Calculated properties

We ran an optimally tuned hybrid (PBE-based) on c-boron monophosphide and found that its calculated Eg^dir − Eg (optimally tuned hybrid) is 2.34 eV, its optimally tuned short-range exact-exchange fraction is 22.1 % and its spread Ω of the Wannier function used in the optimal tuning is 2.86 Å².

We ran an optimally tuned hybrid (PBE-based, with a spin-orbit correction) on cubic Y2O3 (Ia-3) and found that its calculated Eg^dir − Eg (optimally tuned hybrid) is 0.02 eV.

When NaZn2InTe4 (I-42m) is calculated with an optimally tuned hybrid (PBE-based, with a spin-orbit correction), the calculated Eg^dir − Eg (optimally tuned hybrid) is 0.00 eV.

When alpha-MgH2 (P42/mnm) is calculated with an optimally tuned hybrid (PBE-based), the calculated Eg^dir − Eg (optimally tuned hybrid) is 1.01 eV, the optimally tuned short-range exact-exchange fraction is 45.3 % and the spread Ω of the Wannier function used in the optimal tuning is 1.21 Å².

We ran an optimally tuned hybrid (PBE-based, with a spin-orbit correction) on Ba3TeO6 (P-1) and found that its calculated Eg^dir − Eg (optimally tuned hybrid) is 0.17 eV.

When SrCa2O3 (P-3m1) is calculated with an optimally tuned hybrid (PBE-based, with a spin-orbit correction), the calculated Eg^dir − Eg (optimally tuned hybrid) is 0.31 eV.

We ran an optimally tuned hybrid (PBE-based, with a spin-orbit correction) on Na2ZnSiS4 (Pc) and found that its calculated Eg^dir − Eg (optimally tuned hybrid) is 0.14 eV.

We ran an optimally tuned hybrid (PBE-based, with a spin-orbit correction) on ZnSc2O4 (Fd-3m) and found that its calculated Eg^dir − Eg (optimally tuned hybrid) is 0.00 eV.

When SrCN2 (Pnnm) is calculated with an optimally tuned hybrid (PBE-based, with a spin-orbit correction), the calculated Eg^dir − Eg (optimally tuned hybrid) is 0.71 eV.

We ran an optimally tuned hybrid (PBE-based, with a spin-orbit correction) on BaTaVO6 (Pmc21) and found that its calculated Eg^dir − Eg (optimally tuned hybrid) is 0.52 eV.

We ran an optimally tuned hybrid (PBE-based, with a spin-orbit correction) on Ga2Al5P5S3 (Pmc21) and found that its calculated Eg^dir − Eg (optimally tuned hybrid) is 0.26 eV.

When Pb3O2Br2 (Pnma) is calculated with an optimally tuned hybrid (PBE-based, with a spin-orbit correction), the calculated Eg^dir − Eg (optimally tuned hybrid) is 0.06 eV.

We ran an optimally tuned hybrid (PBE-based) on boron nitride (BN) (P63/mmc) and found that its calculated Eg^dir − Eg (optimally tuned hybrid) is 0.02 eV, its optimally tuned short-range exact-exchange fraction is 31.4 % and its spread Ω of the Wannier function used in the optimal tuning is 1.33 Å².

We ran an optimally tuned hybrid (PBE-based, with a spin-orbit correction) on wurtz-kesterite Ag2ZnSiS4 and found that its calculated Eg^dir − Eg (optimally tuned hybrid) is 0.10 eV.

We ran an optimally tuned hybrid (PBE-based, with a spin-orbit correction) on Hg3V2O6 (C2/m) and found that its calculated Eg^dir − Eg (optimally tuned hybrid) is 0.38 eV.

When ScGaAs2 (Pmc21) is calculated with an optimally tuned hybrid (PBE-based, with a spin-orbit correction), the calculated Eg^dir − Eg (optimally tuned hybrid) is 0.33 eV.